Simulation summary

formula, space group, method, theoretical band gap [eV]
Ba2ZrVS6, #225, HSE06, 0.0